First-principles data

Calculations on a random alloy of Nb0.233Zr0.767C (Fm-3m) with r²SCAN yield a formation energy per atom of -0.93 eV atom⁻¹.

Calculations on Se-site F (F_Se) in Al2Se3 (aluminum selenide) (Cc, #9) (lattice site 4a (0.2 0.09 0.63), growth environment most favourable for its incorporation) with r2SCAN with HSE06 band edges yield a formation energy E_f of the defect with charge +1 for a Fermi level at the top of the valence band of -0.31 eV, a formation energy E_f of the defect with charge 0 for a Fermi level at the top of the valence band of 1.50 eV, a formation energy E_f of the defect with charge -1 for a Fermi level at the top of the valence band of 3.43 eV and a formation energy E_f of the defect with charge -2 for a Fermi level at the top of the valence band of 6.82 eV.

Calculations on the (21-30) face of Sn3Mg2O8 (P63mc, #186) (outermost layer O, subsurface a half layer of O and Sn2O2) with r²SCAN yield an energy of occupied surface states above the valence band maximum of 0.57 eV, an energy of the lowest unoccupied surface state below the CBM of 0.52 eV and an azimuthally averaged tensile surface stress of 0.9 N/m.

With r²SCAN, we obtain for an isolated P solute atom in NiCoSi4 (P4/mmm, #123) (remark: it replaces Si; with a chemical potential of -0.32 eV for the replaced atom) a solution energy relative to the elemental solute of 0.09 eV.

Calculations on Ga-site Al neighboring an In-site vacancy (Al_Ga–V_In) in InGaZnO4 (IGZO) (P2/m, #10) (ordered alloy) with HSE (remark: Al_Ga–v_In(-2) can rearrange into a lower defect; Al_Ga–v_In can rearrange into a lower defect) yield a pair binding energy (Al_Ga (q = 0) + V_In (q = -2) → (Al_Ga-V_In) (q = -2), energy released on pairing) of 0.02 eV.

With r2SCAN with HSE06 band edges, we obtain for O-site B (B_O) in sinoite (disilicon dinitride oxide) (in the growth environment that most promotes this defect) (remark: further charges may be stable) a defect formation energy with E_F halfway between the VBM and CBM of 4.91 eV.

Calculations on IrTaSe4 (Pmn21, #31) with r2SCAN+rVV10 yield a V/N of 21.9 Å³/atom.

Calculations on the (100) face of V2Zr2C3 (C2/m, #12) (outermost layer a half layer of C, subsurface Zr) with r²SCAN yield an E_surf of 3.07 J/m².

With DD-RSH-CAM, we obtain for Ge on As's site in In3AsSe6 (P-1) a transition level (-1/+1) above E_v of 0.95 eV and a transition level (-1/+1) below E_c of 0.65 eV.

Calculations on the (110) face of AlZrAu2 (Fm-3m, #225) (outermost layer AlZrAu2, subsurface AlZrAu2) with r²SCAN yield a vacuum work function of 4.56 eV.

Calculations on the (10-11) face of hexagonal Laves phase Cr2Ta (outermost layer a half layer of Cr, subsurface 2 Cr) with r²SCAN yield an azimuthally averaged tensile surface stress of 3.5 N/m.

Calculations on the (010) surface of ZnFe2(AsO4)2(OH)2 (P21/c) (ending in OH (out of FeAsO3H) over O, FeAsO2 (out of FeAsO3H), O, Zn, O and FeAsO3H, from the bulk band edges) with r2SCAN+U yield an electron affinity of 7.15 eV.

With r²SCAN, we obtain for the (11-20) face of AlGaAsP (R3m, #160) (outermost layer AlGaAsP, subsurface AlGaAsP, from the bulk band edges) an ionization energy of 5.51 eV.

Calculations on an Y-site vacancy (V_Y) in Y3Ga5O12 garnet with r2SCAN with HSE06 band edges (remark: further charges may be stable) yield a number of unpaired electrons in the -2 charge state of 1 and a number of unpaired electrons in the -3 charge state of 0.00.

Calculations on an isolated Ca solute atom in Ti3SiN (Cmcm, #63) with r²SCAN (remark: it replaces Ti) yield an enthalpy of dissolution per solute atom at saturation of 2.52 eV and a volume change of 10.0 Å³ per solute atom.

With r²SCAN, we obtain for a configurationally random alloy of YGe0.75Co0.25 (Cmcm, #63) a V/N of 22.5 Å³/atom.

With r2SCAN with HSE06 band edges, we obtain for Ru3Ti2As2 (R3m, #160) a p-type Fermi-level pinning energy relative to the valence band maximum of 0.00 eV and an n-type pinning energy below the conduction band minimum of 0.58 eV.

With r2SCAN with HSE06 band edges, we obtain for F on O's site in SnNb2O6 (C2/c) (site 8f at 0.14 0.46 0.93) (remark: further charges may be stable) a ZPL for capture of a valence-band hole (initial charge state 0) of 2.03 eV, a relaxation energy for hole capture in charge state 0 of 0.57 eV, a ⟨ħω⟩ (h⁺ capture, initial q = 0) of 76 meV, a Huang–Rhys factor (lower bound) for hole capture in the 0 charge state of 7.6, a classical activation energy for non-radiative capture of a hole by the defect with charge 0 of 0.93 eV and an emission peak energy for radiative hole capture in charge state 0 of 1.46 eV.

Calculations on Cr2Se2IBr (Pmm2, #25) with r2SCAN+rVV10 yield a saturation magnetization of 0.46 T.

Calculations on the (001) face of W2O13P3 (P-1, #2) (outermost layer O, subsurface O and WO2) with r2SCAN+U yield an O surface-atom displacement along the outward normal, referenced to the slab center of -0.17 angstrom.

With r²SCAN, we obtain for In-site Be (Be_In) in bixbyite indium oxide (Ia-3, #206) (remark: the host may rearrange around Be_In(+1)) a donor level (0/+1) above E_v of 0.24 eV.

With HSE, we obtain for a configurationally random alloy of CuAlTe0.208Se1.792 (I-42d, #122) a calculated fundamental gap including spin–orbit effects of 2.19 eV and a calculated bowing constant of the band gap of 1.05 eV.

With r²SCAN, we obtain for the (11-20) face of ternary skutterudite Rh2Ge3Se3 (outermost layer a half layer of Rh4Ge2Se2, subsurface Ge2Se2, from the bulk band edges) an electron affinity of 3.96 eV.

With r²SCAN, we obtain for a random alloy of CuAl0.5Ga0.5Se2 (I-42d) a formation energy per atom of -0.66 eV atom⁻¹.

With r²SCAN, we obtain for the (110) face of AgAlO2 (silver aluminate) (Pna21, #33) (outermost layer Ag, subsurface Ag and O, from the bulk band edges) an ionization energy of 5.56 eV.

With r²SCAN, we obtain for the (100) face of Co16Ta6Si7 (Fm-3m, #225) (outermost layer a half layer of Si, subsurface Ta) a Si surface-atom displacement along the outward normal, referenced to the slab center of -0.19 angstrom.

Calculations on Sb on Ge's site in chalcopyrite CdGeP2 (I-42d) (in the growth that favours it most) with r2SCAN with HSE06 band edges yield a defect formation energy with E_F halfway between the VBM and CBM of 1.15 eV.

Calculations on Ag-site Sr (Sr_Ag) in CdAg4Si2S7 (Cc, #9) (Wyck. 4a, frac. coords. 0 0.1 0) with r2SCAN with HSE06 band edges yield a transition level (-1/+1) above E_v of 2.12 eV and a transition level (-1/+1) below E_c of 0.26 eV.

Calculations on the (11-20) face of α-bismuth ferrite (outermost layer O, subsurface O and O, from the bulk band edges) with r2SCAN+U yield an electron affinity of 4.15 eV.

Calculations on a Ca-site vacancy neighboring a native F interstitial (V_Ca–F_i) in cubic calcium fluoride with HSE (remark: v_Ca–F_i(-3) may not be converged) yield a triple acceptor level (-3/-2) above E_v of 3.16 eV and a triple acceptor level (-3/-2) below E_c of 6.29 eV.

Measurements on As2SO6 (phase not stated) find a formation enthalpy of -1194.3 kJ/mol (298.15 K). With r2SCAN+rVV10, we obtain for As2SO6 (P21212, #18) a formation energy per atom of -1.33 eV atom⁻¹.

Calculations on O-site C (C_O) in V2O9Se2 (P21/c, #14) (4e (0.06, 0.54, 0.84)) with DD-RSH-CAM (remark: further charges may be stable) yield a transition level (+1/+4) above E_v of 2.11 eV and a transition level (+1/+4) below E_c of 2.55 eV.